DFT results

Compound	Theory	Remark	Result
the gas-phase oxidative addition MoI4 + NH3 → MoH(NH2)I4	ωB97M-V//ωB97X-D3(BJ)	this method missed its lab check on activation energies	activation enthalpy ΔH‡ at 298 K for the triplet pathway from isolated reactants 191.5 kJ mol⁻¹
the gas-phase reaction SeHCl → Se + HCl	PBE0-D3(BJ)//ωB97M-V	not checked against measurements; the products need a change of spin	ΔH‡ (298 K), one step 195.8 kJ mol⁻¹